Calculations on a neutral Br-on-Cl antisite in Sr3AsClBr2 in P4/mmm (28-atom cell) with DFT (r2SCAN) yield a calculated largest eigenvalue gap in the neighborhood of the Fermi level of 1.841 eV and a calculated occupied-unoccupied gap of 1.841 eV.
Calculations on a Hg(Na) center (6-fold site) in tetragonal Na₅LaW₄O₁₆ in I4₁/a (1/10 substitution) with HSEsol yield a calculated largest eigenvalue gap in the neighborhood of the Fermi level of 2.973 eV, a calculated occupied-unoccupied gap of 1.245 eV, a net μ_spin per cell of 1 Bohr magnetons and a largest single-site spin moment (m_max) of 0.292 Bohr magnetons.
Calculations on chalcopyrite MgSiP₂ in I-42d with DD-r²SCANH yield a calculated largest eigenvalue gap in the neighborhood of the Fermi level of 2.243 eV and a calculated occupied-unoccupied gap of 2.243 eV. Measurements on it find a band gap of 2.03 eV (chalcopyrite).
Calculations on an I(Te) center (6-fold site) in orthorhombic BaZnTe₂O₇ in Ama2 (1/8 substitution) with hybrid DFT (HSE06) yield a calculated largest eigenvalue gap in the neighborhood of the Fermi level of 1.825 eV, a calculated occupied-unoccupied gap of 1.318 eV, a net μ_spin per cell of 1 Bohr magnetons and a largest single-site spin moment (m_max) of 0.175 Bohr magnetons.